Formula  Space group  System  Method  Remark  Result
monoclinic potassium lutetium double tungstate  -  neutral Lu monovacancy (VLu), 48-atom cell, from the pure elements  r2SCAN+D3(BJ)-ATM  -  E_form 15.87 eV
LiMgPtSb  F-43m  (110) surface, 9.1 Å film  PET-OMAD-S (machine-learned potential)  -  surface energy 0.55 J/m2
palladium  -  -  PBEsol+SOC  -  density of states within about 0.4 eV of the Fermi energy 1.797 states/eV per atom
Ca3CuIn3Si2  P-62m, hexagonal  (10-10) face, 18.7 Å film  HSE03  doubtful: it includes the strain energy of another functional's geometry  surface energy 0.87 J/m2
Y2InN  Cmcm, orthorhombic  -  PBEsol  -  elastic Debye temperature θ_D 377.2 K
Ta4NbV3C8  Pmm2  Ge substituting for C (site 4 of 6), 1 in 16  rMS-RPBEl  doubtful: it includes the strain energy of another functional's geometry  energy of substitution 3.83 eV
NbTi3O8  Cm, monoclinic  neutral O monovacancy (VO) (site 6 of 8), 36-atom cell  BEEF-vdW  -  density of states within about 0.4 eV of the Fermi energy 0.509 states/eV per atom
PtPd2Au  R-3m, rhombohedral  (10-10) face, 8.0 Å film  PBEsol  -  vacuum work function 5.33 eV
HgGa2Se2  -  (010) film, about 9 Å thick ({11-20} on the underlying hexagonal axes)  WC  -  E_vac − E_CBM 4.17 eV
2H-niobium(IV) sulfide  -  Ge on the S site (GeS), 6.25% Ge  r2SCAN+rVV10  -  lattice parameter along the a axis 3.331 Å; lattice constant c 11.91 Å; mean dopant–neighbour distance over the 3 closest atoms 2.418 Å; relative variation of the volume per atom -1.484 %
Hf3Se2  -  atomically thin sheet  PBEsol  -  vacuum work function 3.97 eV
Hf2RhZn  P4/mmm, tetragonal  (110) face, 9.3 Å film  r2SCAN+rVV10+SOC  -  density of states within about 0.2 eV of the Fermi energy 0.710 states/eV per atom
Ca2Bi2Se5  P-3m1, trigonal  Cd on the Bi site (CdBi), 1 in 8  r2SCAN+D3(BJ)  -  energy of substitution 0.61 eV
HfTe4  P4/mcc, tetragonal  -  PBEsol  -  B_0 30 GPa
Au5Cu  P-62m, hexagonal  (10-10) face, 4.2 Å film  r2SCAN  -  surface energy 1.16 J/m2
BaLaAl2Ge2  P-3m1, trigonal  Ni on the Al site (NiAl), 1 in 8  vdW-DF-cx  doubtful: it includes the strain energy of another functional's geometry  energy of substitution -0.05 eV
disodium disulfide  I4/mmm, tetragonal  -  HSE06  -  conduction-band effective mass 0.54 m0
Pt5ZnAs  P4/mmm, tetragonal  neutral Zn-on-As antisite (ZnAs), 28-atom cell  HISS  -  density of states within about 0.4 eV of the Fermi energy 0.434 states/eV per atom
yttrium hexaboride  Pm-3m, cubic  F on the B site (FB), 1 in 24  HSE06  doubtful  energy of substitution 0.02 eV
Ta5MoN6  P31m, trigonal  -  PBEsol  -  density of states within about 0.4 eV of the Fermi energy 0.321 states/eV per atom
Zn3SiGe2C3S3  P31m  -  PET-OMat-S (machine-learned potential)  -  isotropic aggregate V_S 3.960 km s⁻¹; elastic Debye temperature θ_D 528.0 K
Mo7RuN8  P3m1, trigonal  neutral interstitial H (H_i), 32-atom cell  MS-B86bl  -  density of states within about 0.4 eV of the Fermi energy 0.332 states/eV per atom
Pt2Ni6Ge3Si5  Pm  neutral Ni vacancy (site 5 of 6), 32-atom cell, from the pure elements  HSE06  doubtful: it includes the strain energy of another functional's geometry  E_form 1.85 eV
CaLa  -  (110) surface slab, about 10 Å thick ({100} on the underlying cubic axes)  optB88-vdW  -  vacuum work function 1.89 eV